Simulation summary

In experiments on CrCl3 (hexagonal), the density is 2.87 g/cm³ (298 K). monoclinic CrCl$_3$ was studied in r²SCAN+U+rVV10, where its density equals 2.95 g/cm³ and its energy above competing phases equals -293 meV/atom.
Within r²SCAN, Lu$_2$O$_2$Te (P$\bar{3}$m1) is found to have a density of 9.49 g/cm³, an energy above competing phases of 89 meV/atom and a cohesive energy of 6.40 eV/atom.
Within r²SCAN, W2NiBe2Si (C2/m) is found to have a density of 11.63 g/cm³, an energy above competing phases of -74 meV/atom, a cohesive energy of 5.91 eV/atom and a states at Fermi level of 0.14 per eV per atom.
Within r²SCAN+rVV10, CrK$_2$S$_2$ (Ibam) is found to have a density of 2.47 g/cm³ and a cohesive energy of 3.49 eV/atom.
MnCu$_3$O$_4$ (Pnnm) was studied in r²SCAN, where its density equals 5.86 g/cm³ and its cohesive energy equals 4.45 eV/atom.
Within r²SCAN, KCa2CuO2Cl3 (Pmma) is found to have a density of 3.01 g/cm³, an energy above competing phases of 45 meV/atom and a cohesive energy of 4.33 eV/atom.
BeOsZr (P$\bar{6}$2m) was studied in r²SCAN, where its density equals 10.47 g/cm³, its energy above competing phases equals 315 meV/atom, its cohesive energy equals 6.10 eV/atom and its states at Fermi level equals 0.68 per eV per atom.
In the lab, CoKO2 (tetragonal, P4/nmm) shows a density of 3.65 g/cm³ (powder, directly measured, not X-ray density). Within r²SCAN+rVV10, CoKO$_2$ (Cmcm) is found to have a density of 3.24 g/cm³ and a cohesive energy of 4.37 eV/atom.
Within r²SCAN+rVV10, PdLaSb (P6$_3$mc) is found to have a density of 8.09 g/cm³, an energy above competing phases of -96 meV/atom, a cohesive energy of 5.09 eV/atom and a states at Fermi level of 0.13 per eV per atom.
Within r²SCAN, VAlBe$_2$N$_4$ (Pc) is found to have a density of 3.47 g/cm³, an energy above competing phases of 32 meV/atom and a cohesive energy of 5.60 eV/atom.
Cd$_2$IrBa (Cmcm) was studied in r²SCAN, where its density equals 8.87 g/cm³, its cohesive energy equals 3.06 eV/atom and its states at Fermi level equals 0.57 per eV per atom.
Within r²SCAN+U, TaV3O6 (R3) is found to have a density of 6.59 g/cm³ and an energy above competing phases of -19 meV/atom.
Within r²SCAN, SrCa2TeO6 (Pc) is found to have a density of 4.82 g/cm³, an energy above competing phases of 11 meV/atom and a cohesive energy of 5.14 eV/atom.
VMnSr$_2$O$_6$ (Fm$\bar{3}$m) was studied in r²SCAN, where its density equals 5.67 g/cm³, its cohesive energy equals 5.68 eV/atom and its states at Fermi level equals 0.212 per eV per atom.
V$_2$Sr$_5$Ba$_2$O$_{11}$ (I4/mmm) was studied in r²SCAN+U, where its density equals 5.32 g/cm³ and its energy above competing phases equals 45 meV/atom.
Within GGA-PBE, Sc$_2$MgO$_4$ (Cmc2$_1$) is found to have a density of 3.92 g/cm³, an energy above competing phases of 84 meV/atom and a cohesive energy of 6.39 eV/atom.